compound  space group  case  functional  S at carrier concentration 1e+18 cm⁻³ and T = 600 K [uV/K]  S at carrier concentration 1e+19 cm⁻³ and T = 600 K [uV/K]  S at carrier concentration 1e+20 cm⁻³ and T = 600 K [uV/K]  S at carrier concentration 1e+21 cm⁻³ and T = 600 K [uV/K]
Sc2VO8As  I-4m2, tetragonal  hole carriers  r2SCAN + spin-orbit coupling  783  585  388  205